First-principles data

Crystal & Symmetry & Case & Functional & Remark & Result \\
\hline
elementary step Ta(CH$_3$)$_3$Cl$_2$* → Ta(CH$_3$)$_2$Cl$_2$* + CH$_3$* over the Si termination of TaSi$_2$(10$\bar{1}$2) covered by an additional 11.8 Si atoms per nm² & - & 1.53 nm² cell & harmonic transition-state theory on RPBE//rev-vdW-DF2 & the surface itself rearranges; no saddle, as the path falls straight to the products; may be too fast, as any rise to the separated fragments isn't counted; further bonds break past the saddle & log10 of the reactive sticking coefficient at 300 °C -14.0 \\
amorphous oxide with a metal composition of In:Ga:Zn = 1:4:1 & - & O atom (bonded to 2 Ga and 1 Zn; 3.94 Å from the defect) at an O vacancy holding one H (charge -1; as H on metal; the missing O was bonded to 1 In and 2 Ga; nearest metals In at 1.7 Å, Ga at 1.9 Å, Ga at 1.9 Å, Ga at 3.2 Å and Ga at 3.6 Å) & DFT-r2SCAN & such values missed their lab check; a learned potential made the glass; metals trap two of the electrons, and in HSE06 such forms are almost never as stable as charge +1; the sign means little, as η is near 1 & ¹⁷O QCC (C_Q) -4.89 MHz; electric field gradient asymmetry parameter 0.99 \\
reaction SiH$_3$CH$_3$* → CH$_3$* + SiH$_3$* on Si-terminated Mo$_3$Si(110) precovered with 3.0 CO per nm² & - & 1.35 nm² cell & r2SCAN+rVV10//rev-vdW-DF2 & the same calculation in rev-vdW-DF2 missed its lab check on clean surfaces' barriers & forward barrier E$_a$,fwd, referenced to the adsorbed reactant 0.87 eV; E$_{TS}$ − E(separately adsorbed products) 0.82 eV; E$_{TS}$ relative to the gas-phase reactant -0.64 eV; TS energy shift, covered minus clean surface, gas-referenced 0.02 eV \\
the reaction Cu(acac)2* → Cu(CH3C(O)CHC(CH2)O)(acac)* + H* on Al-terminated θ-CuAl2(001) precovered with 16.4 H per nm² & - & 1.83 nm² cell, acac: acetylacetonate & rev-vdW-DF2 & this method missed its lab check on clean surfaces' barriers; the surface itself rearranges; the layer rearranges into a higher form than its reference, and a lower one may exist; the barrier may be too high, as the path starts above the reactants' lowest state; may include a further rebuilding of the surface & forward barrier E$_a$,fwd, referenced to the adsorbed reactant 1.81 eV \\
bilayer CaCl$_2$ of CdI$_2$ type with parallel layers in AbC/BcA stacking & - & sites lettered from the bottom, anions in capitals & r2SCAN+rVV10 & not checked against measurements & bilayer energy minus that of the AbC AbC stacking sequence -13.64 meV per unit cell \\
out-diffusion of Si at the ε-TaN(10$\bar{1}$1) surface terminated by N & - & 1.2 Si atoms/nm², from its most stable site 2.15 to 4.3 Å deep to that on the surface & RPBE on rescaled rev-vdW-DF2 geometries & not checked against measurements; a host atom moved far off its site; metastable, as a structure with a displaced host atom lies over 1 eV lower; the saddle leads to a state with a displaced host atom; not the effective barrier, as the route passes a lower minimum that would trap the atom & energy of the saddle point relative to the starting site, without zero-point energy 0.41 eV \\
layered hexagonal (held flat) AlN with Ca on 8.33% of the cation sites and Ti on 8.33% of the cation sites & - & clamped to the wurtzite phase's (0001) plane at 0% biaxial strain, one quasi-random Al40Ca4Ti4N48 cell & DFT-PBEsol & not checked against measurements & cell length a 3.187 Å; unit-cell dimension along the c axis 4.461 Å \\
reaction Sc(Me-amd)2* → Sc(Me-amd)* + Me-amd* on Sc/Si-terminated ScSi(010) (axes c < a < b) & - & Me-amd: N,N'-dimethylacetamidinate & harmonic transition-state theory on rev-vdW-DF2 & this method missed its lab check on barriers; the saddle has no imaginary mode on a rigid slab; the barrier may be too low, as DFT didn't follow the whole path; the saddle is mainly another motion than the bond's breaking & log10 k$_{fwd}$ (s⁻¹) at 200 °C -14.0; log10 k$_{fwd}$ (s⁻¹) at 300 °C -9.4; log10 k$_{fwd}$ (s⁻¹) at 400 °C -6.1; common logarithm of the rate constant of the back reaction in s⁻¹ per site, at 300 °C and unit coverages 1.2 \\
gaseous AlH(NMe2)2 & - & name: bis(dimethylamido)hydridoaluminium & G0W0@ωB97X-D3(BJ)//ωB97X-D3(BJ) & - & binding energy of occupied level 1 counted down from the HOMO, degenerate levels counted once 8.3 eV \\
amorphous In-Ga-Zn oxide (In:Ga:Zn = 3:2:1) & - & O atom (bonded to 3 In and 1 Ga at 1.79 to 2.59 Å), defect-free, quenched sample 4 & HSE06 on r2SCAN geometries & such values missed their lab check; a learned potential made the glass & ¹⁷O QCC (C_Q) -3.32 MHz \\
HfO2 & Pca21 & Si on Hf's site next to interstitial H, charge 0, spin 1/2, about C1 symmetry, nucleus: O with 1 Si at 1.64 Å and 2 Hf at 2.19 to 2.21 Å, 1.64 Å from the atom with the most spin & DD-PBE0 on HSE06 geometries & this charge is never the stable one; the electron may be partly the host's own; the sign means little, as η is near 1 & ¹⁷O quadrupole coupling constant -2.98 MHz \\
3C-SiC & F-43m & Li on Si's site, neutral, 3 unpaired electrons & PBEsol (partly with r2SCAN force constants) + T-matrix & not checked against measurements; leaves out scattering by the defect's spin or reorientation; the change in the bonds probably reaches beyond the atoms calculated; from a small supercell, whose images affect the defect strongly & lowest resonant phonon-scattering frequency, sharp or broad, from the scattering phase shifts 6.6 THz \\